HSE06 run on BaYIn2 (P4/mmm, no. 123), neutral yttrium-on-indium antisite (Y_In), 32 atoms per supercell, pure elements as reference (remark: doubtful: it includes the strain energy of another functional's geometry) finished: formation energy = 1.45 eV